First-principles data

HgZnSe2 (P-4m2) by DFT-PBEsol => heat of formation -0.42 eV/atom
Ga$_{2}$AlP$_{2}$Bi (Imm2, no. 44) by MACE-MPA-0 (machine-learned potential) => heat of formation -0.24 eV/atom
W$_{2}$Ru$_{3}$Ir$_{3}$ (P$\bar{6}$m2, no. 187) by PET-OMat-S (machine-learned potential) => heat of formation -0.28 eV/atom
MgZnC$_{4}$N$_{4}$S$_{4}$ (I$\bar{4}$, no. 82) by DFT-PBEsol => heat of formation -0.09 eV/atom